r2SCAN+rVV10 run on wurtzite GaN (0001) slab model (space group P63mc, 6 cation layers, no substrate), 2×2 periodicity, ion pairs adsorbed at 1 per 35 Å², NH2⁻ on the positive side and H⁺ on the negative side (remark: not checked against measurements; without spin, though a triplet is lower in r2SCAN+rVV10; it may have no barrier to the lower form; only metastable) finished: distance between cation planes 1 and 2, counting from the positively polarised side = 2.601 Å, distance between cation planes 2 and 3, counting from the positively polarised side = 2.587 Å, distance between cation planes 3 and 4, counting from the positively polarised side = 2.582 Å, distance between cation planes 4 and 5, counting from the positively polarised side = 2.586 Å, distance between cation planes 5 and 6, counting from the positively polarised side = 2.599 Å
r2SCAN+rVV10 run on substrate-free ZrO2 film 6 cation layers thick, cut parallel to the (100) plane of the non-polar Pbcn crystal, indices referred to a 5.0 × 5.6 × 5.2 Å cell, in-plane lattice parameters optimized, as-cut areas used, clean surfaces (remark: not checked against measurements; the Pbcn crystal isn't quite a minimum; the film left that phase as it relaxed, and what it became depends on the search) finished: interlayer separation Δz between cation planes 1 and 2 (plane 1 at the surface, two-face average) = 2.218 Å, interlayer separation Δz between cation planes 2 and 3 (plane 1 at the surface, two-face average) = 2.812 Å, interlayer separation Δz between cation planes 3 and 4 (plane 1 at the surface, two-face average) = 2.262 Å
r2SCAN+rVV10 run on freestanding (211)-oriented antipolar Pbca HfO2 thin film with a thickness of 5 cation layers, both surfaces with 4 × (2 F in place of one O) per 89 Å² cell each, indexed to a 10.0 Å × 5.2 Å × 5.0 Å cell (remark: not checked against measurements) finished: interlayer separation Δz between cation planes 1 and 2 (plane 1 at the surface, two-face average) = 2.932 Å, interlayer separation Δz between cation planes 2 and 3 (plane 1 at the surface, two-face average) = 2.931 Å
r2SCAN+rVV10 run on M-phase (P21/c) Hf0.5Zr0.5O2 (110) film with 8 layers of metal ions and vacuum on both sides, 1 additional O incorporated as peroxide at each surface, cell area 38 Å², Hf and Zr on alternating atomic planes (remark: not checked against measurements) finished: interlayer separation Δz between cation planes 1 and 2 (plane 1 on the higher-vacuum-level side) = 1.234 Å, interlayer separation Δz between cation planes 2 and 3 (plane 1 on the higher-vacuum-level side) = 2.266 Å, interlayer separation Δz between cation planes 3 and 4 (plane 1 on the higher-vacuum-level side) = 1.445 Å, interlayer separation Δz between cation planes 4 and 5 (plane 1 on the higher-vacuum-level side) = 2.165 Å, interlayer separation Δz between cation planes 5 and 6 (plane 1 on the higher-vacuum-level side) = 1.445 Å, interlayer separation Δz between cation planes 6 and 7 (plane 1 on the higher-vacuum-level side) = 2.262 Å